When Rb2VSe3 (space group C2/m) is calculated with r2SCAN+rVV10, the incompressibility is 19 GPa. We ran DFT-HSE06 on monoclinic Ba3IrO6 (space group C2/m) and found that its calculated VBM–CBM gap is 1.95 eV. We ran DFT-r2SCAN on the neutral cadmium vacancy in triclinic CdAl3PbAs5 (space group P1) and found that its ΔM_tot per vacancy is 0.00 μB. We ran r2SCAN+rVV10 on tetragonal Bi3Cu4O4S4 (space group I4/mmm) and found that its ρ is 7.19 g cm⁻³, its energy relative to the most stable decomposition products is 103 meV/atom, its atomisation energy per atom is 3.91 eV/atom and its electronic density of states at the Fermi level N(EF) is 0.63 per eV per atom. We ran DFT (LDA) on orthorhombic Ni8P (space group Cmmm) (remark: the magnetic order is undecided) and found that its maximum atomic magnetic moment μ_max is 0.54 μB, its magnetic polarization J is 0.26 T, its abs((N_↑ − N_↓)/(N_↑ + N_↓)) at EF is 67 % and its energy by which FM order is favored over the best competing order is 0.0 meV per magnetic atom. When orthorhombic WPtSi4 (space group Cmce) is calculated with DFT-r2SCAN, the incompressibility is 165 GPa. We ran DFT-r2SCAN on a (101)-oriented surface of orthorhombic NiGe2 (nickel digermanide) (space group Pnnm) (spin-restricted) and found that its surface formation energy is 1.04 J m-2. We ran DFT-r2SCAN on HfTaAuN (space group P-3m1) and found that its magnetization M is 0.00 Bohr magnetons per atom.